Computed values

compound & system & functional & result \\
\hline
Si(100) 2×1 with both atoms of every dimer bearing one F & etch step F(g) → F (on its neighbour Si), with the surface's Si-Si parted (the first reaction of F• near the C-Si back bond of (*Si)CF3; once the site has reacted with 2 F2; C in place of the reacting Si atom), 1.18 nm² supercell & r2SCAN+rVV10 & Si-F distance of the newly formed bond in the product 1.63 angstrom \\
α-quartz SiO2 (10-10) slab, vicinal silanol coverage 7.6 nm⁻² & etch step (*O)2SiF2 + HF(g) → (*O)SiF3 + *OH (HF breaking the Si-O back bond; once the site has reacted with 1 HF), cell area 1.31 nm² & r2SCAN+rVV10 & product Si-F bond length (new bond) 1.59 angstrom; product O-H bond length (new bond) 0.98 angstrom \\